{"formula": "Cu5Zn4In", "sg": "P4/mmm", "case": "+0.8% uniaxial strain along [110]", "xc": "HSE06", "density of states within about 0.2 eV of the Fermi energy [states/eV per atom]": 0.196, "energy difference ΔE with respect to the unstrained lattice [meV atom⁻¹]": 0.281, "tension-positive uniaxial stress [GPa]": 0.855}
{"formula": "Ni7W", "sg": "Fm-3m", "case": "+0.8% uniaxial strain parallel to [111]", "xc": "HSE06", "density of states within about 0.2 eV of the Fermi energy [states/eV per atom]": 0.301, "spin polarisation of the electronic states near the Fermi level [%]": -52.45}
{"formula": "CoPt2Nb", "sg": "P4/mmm", "xc": "SCAN+rVV10", "density of states within about 0.2 eV of the Fermi energy [states/eV per atom]": 0.388, "mean carrier speed at the Fermi energy [10⁵ m/s]": 3.091}
{"formula": "PbZnTa4C2", "sg": "P-6m2", "xc": "PBEsol", "density of states within about 0.2 eV of the Fermi energy [states/eV per atom]": 0.474}
{"formula": "In2AgAu2Pd3", "sg": "R3m", "xc": "HSE06", "density of states within about 0.2 eV of the Fermi energy [states/eV per atom]": 0.298}
{"formula": "ZrVCu2Ge4", "sg": "P4mm", "xc": "HSE12s", "density of states within about 0.2 eV of the Fermi energy [states/eV per atom]": 0.147}
{"formula": "CoFeSi", "sg": "P3m1", "case": "biaxial ε∥ = +1%, (11-20) plane", "xc": "PBEsol", "density of states within about 0.2 eV of the Fermi energy [states/eV per atom]": 0.665, "spin polarisation of the electronic states near the Fermi level [%]": -18.60, "maximum spin magnetic moment on a single atom [μB]": 2.620, "half-trace of the in-plane stress tensor (compression negative) [GPa]": 4.014}
{"formula": "Ni4Co", "sg": "I4/mmm", "case": "at the lattice parameters of RhNi4", "xc": "HSE12s", "density of states within about 0.2 eV of the Fermi energy [states/eV per atom]": 0.366, "spin polarisation of the electronic states near the Fermi level [%]": -47.65, "maximum spin magnetic moment on a single atom [μB]": 2.308}
{"formula": "Cu7Pd3", "sg": "C2/m", "case": "-2.4% uniaxial strain parallel to [001]", "xc": "LDA", "density of states within about 0.2 eV of the Fermi energy [states/eV per atom]": 0.306}
{"formula": "Heusler AlFeNi2", "xc": "TM", "density of states within about 0.2 eV of the Fermi energy [states/eV per atom]": 0.911, "mean carrier speed at the Fermi energy [10⁵ m/s]": 3.054, "spin polarisation of the electronic states near the Fermi level [%]": -53.04, "maximum spin magnetic moment on a single atom [μB]": 2.780}
{"formula": "AlRu3Mo4", "sg": "Pmmm", "xc": "rMS-RPBEl", "density of states within about 0.2 eV of the Fermi energy [states/eV per atom]": 1.135}
{"formula": "Ru3Ni2Cu", "sg": "P4mm", "xc": "EV93", "density of states within about 0.2 eV of the Fermi energy [states/eV per atom]": 1.267}
{"formula": "InAu6Sr2", "sg": "Fm-3m", "xc": "r²SCAN", "remark": "doubtful", "density of states within about 0.2 eV of the Fermi energy [states/eV per atom]": 0.224}
{"formula": "Sn2In3IrScY2", "sg": "Amm2", "xc": "HSE06", "density of states within about 0.2 eV of the Fermi energy [states/eV per atom]": 0.222}
{"formula": "PtRh2Sr2", "sg": "Immm", "xc": "LAK", "density of states within about 0.2 eV of the Fermi energy [states/eV per atom]": 0.698}
{"formula": "Au2GaSn2", "sg": "Cmc21", "xc": "v2-sregTM", "density of states within about 0.2 eV of the Fermi energy [states/eV per atom]": 0.257}